Simulation summary

| compound | symmetry | functional | calculated energy gap [eV] |
|---|---|---|---|
| As2PoTe2 | C2/m | HSE06 hybrid DFT | 0.70 |